Compound  Space group  System  Method  Quadrupole coupling eQVzz/h of ⁶⁹Ga [MHz]  Net spin on the atom (in its Voronoi cell) [electrons]
wurtzite GaN  P63mc  interstitial Co, charge +2, spin 3/2, about C3v symmetry, nucleus: Ga with 4 N at 1.94 to 1.98 Å, 3.82 Å from the atom with the most spin, mean of 3 alike  PBEsol on HSE06 geometries  8.27  0.003